Simulation summary

| compound | symmetry | case | theory | computed direct band gap [eV] | experimental value |
|---|---|---|---|---|---|
| AlP | P42/mnm | - | evGW@r2SCAN | 3.033 | AlP (zincblende, F-43m): smallest direct gap = 3.63 eV (4 K, optical) |
| ordered Cd0.6Zn0.4Se0.6S0.2Te0.2 | Cm | uniaxially strained by +1% along [010] | PBEsol | 0.419 | - |
| ordered Zr0.25Ti0.25Hf0.5O2 | Immm | - | GW (G₀W₀@PBE) | 4.492 | - |
| zinc-blende BeTe | - | - | HSE06 | 4.498 | smallest direct gap = 4.1 eV (zinc blende, 300 K, optical reflection) |